We ran vdW-DF-cx on SrZn₇O₈ (P3m1) and found that its hole mass (harmonic mean over directions) is 0.635 m_e. When C₁₄H₁₈Br₂At₂N₂ (P1̄) is calculated with r2SCAN0, the theoretical band gap is 4.27 eV. We ran DFT (r2SCAN) on PdCoPt4 (Pmmm) and found that its density of states within about 0.2 eV of the Fermi level is 1.080 states/eV per atom, its spin polarisation near the Fermi level is -27.17 % and its largest spin moment on one atom is 2.189 μB. We ran DFT-PBEsol on MnGe₄S₅ (I4) (remark: not the ground state) and found that its density is 4.519 g/cm³, its mean distance to the nearest neighbour is 2.542 Å, its lattice constant a is 8.364 Å, its lattice constant c is 5.314 Å and its mean distance from the S site to its 6 nearest neighbours is 2.652 Å. We ran DFT-PBEsol on Ba₂MoAgO₆ (C2/m) and found that its formation energy is -2.16 eV per atom. When V₃Cr₂ (I4/mmm) is calculated with r2SCAN+rVV10, the theoretical band gap is 0.00 eV. When TaPt₆Pb (Amm2) ((100)-plane biaxial strain: +1%, cell clamped out of plane) is calculated with DFT (r2SCAN), the density of states within about 0.4 eV of the Fermi level is 0.501 states/eV per atom, the energy relative to the unstrained cell is 4.217 meV/atom and the mean in-plane stress, positive in tension is 3.966 GPa. When titanite-type CaGe₂O₅ (C2/c) (at 16 GPa) is calculated with AM05, the electron effective mass is 0.37 electron masses. When TiNi₅Cu₂ (I4/mmm) (under biaxial strain of +1.6% in the (001) plane) is calculated with DFT (LDA) (remark: doubtful: the average over energy may be far from the value at the Fermi level itself, and can even change the other way), the density of states within about 0.2 eV of the Fermi level is 0.629 states/eV per atom. When Sc4Sb2AsP (P-3m1) is calculated with BEEF-vdW, the formation energy is -1.15 eV per atom. We ran DFT (r2SCAN) on ordered MoS₀.₅Se₁.₅ (P3m1) and found that its theoretical smallest direct gap is 1.189 eV. We ran WC on ZrW2MoSi4 (C2/m) and found that its density of states within about 0.2 eV of the Fermi level is 0.530 states/eV per atom. When GeIBr2 (C2/m) (at 3 GPa) is calculated with evGW0@r2SCAN, the theoretical smallest direct gap is 4.437 eV. We ran rVV10 on C₈H₇BrO₂ (P1̄) (at 4 GPa) and found that its electron effective mass is 5.93 electron masses. We ran PBEsol+DMFT on LuCrO₄ (C2/c) (lattice parameters set to LuMoO₄ values) and found that its largest lasting moment of a d shell in the paramagnet is 0.985 μB, its largest instantaneous moment of a d shell is 1.824 μB and its mass enhancement of the quasiparticles is 2.524. We ran PBEsol+SOC on FePt₆Ni (P4/mmm) (under biaxial strain of +1% in the (001) plane) and found that its density of states within about 0.2 eV of the Fermi level is 1.172 states/eV per atom, its largest spin moment on one atom is 3.115 μB and its largest orbital moment on one atom, in size is 0.093 μB.